Simulation summary

Q: What does rev-vdW-DF2 give for the reaction Ru(acac)3(g) + Al(CH3)3(g) + 1/2 H2(g) → RuAl(s) + Hacac(g) + 1/2 CH3CHCHC(CH3)O(g) + 3/2 CH3CCC(CH3)O(g) + 3/2 HCHO(g) + 3/2 CH4(g) + 1/2 H2O(g) (Hacac: acetylacetone (enol), acac: acetylacetonate) (remark: this method missed its lab check, putting depositions too far uphill)?
A: The electronic reaction energy ΔEr is 2.37 eV, the reaction free energy at 200 °C with each gas at 1 bar is -0.96 eV, the reaction free energy at 300 °C with each gas at 1 bar is -1.61 eV and the reaction free energy at 400 °C with each gas at 1 bar is -2.25 eV.

Task: estimate the r2SCAN+rVV10 result for the etch step (*O)2SiF2 + CF4(g) → (*O)SiF3 + *OCF3 (CF4 breaking the Si-O back bond; once the site has reacted with 1 HF) on amorphous SiO2 with a surface OH density of 4.1 nm⁻² (at the Si that starts bonded to F at 1.57, F at 1.58, O at 1.60 and O at 1.61 Å, whose 1.61 Å bond breaks, 1.45 nm² cell) (remark: one patch of a glass that a learned potential made; one site of one small amorphous model; the surface is metastable, as it has a lower form; so low a frequency is only rough).
Answer: lower bound on the imaginary frequency of the transition state 140 1/cm